Simulation summary

r²SCAN predicts that the (100) face of orthorhombic GaCo2Dy6 in No. 71 has a work function φ of 2.9 eV.

r²SCAN predicts that the (11-3) face of monoclinic ReW2 in No. 12 has a work function φ of 5.0 eV.

r²SCAN gives the (130) face of orthorhombic YGe2 in No. 63 a work function φ of 3.8 eV.

r²SCAN predicts that the (10-10) surface of TiMoC2 in P63/mmc has a work function φ of 3.9 eV.

r²SCAN gives the (10-11) face of rhombohedral La2SiO in No. 166 a work function φ of 2.3 eV.

r²SCAN predicts that the (021) face of orthorhombic Fe2MnB in No. 62 has a work function φ of 4.3 eV.

r2SCAN+rVV10 gives the (101) surface of MgSiTe3 in P-1 a work function φ of 4.8 eV.

r²SCAN predicts that the (112) surface of Y3Pt4Al7 in C2/m has a work function φ of 4.1 eV.

r²SCAN gives the (101) face of tetragonal Al2RhFe in No. 139 a work function φ of 4.2 eV.

r²SCAN predicts that the (01-18) face of rhombohedral ZrHf2ThN4 in No. 166 has a work function φ of 2.2 eV.

r²SCAN gives the (411) surface of Th4ZrAgIn2 in I4/mcm a work function φ of 3.5 eV.

r²SCAN predicts that the (001) face of tetragonal OsReLaSi2 in No. 119 has a work function φ of 2.2 eV.

r2SCAN+rVV10 predicts that the (01-13) face of trigonal Ag2CuPt3 in No. 164 has a work function φ of 5.1 eV.

r²SCAN gives the (10-18) surface of Ti2TaN3 in P63/mmc a work function φ of 3.5 eV.

r²SCAN predicts that the (10-17) face of rhombohedral OsReNb3 in No. 166 has a work function φ of 4.2 eV.

PBEsol predicts that the (013) face of orthorhombic RhPd2BiTe2 in No. 62 has a work function φ of 4.6 eV.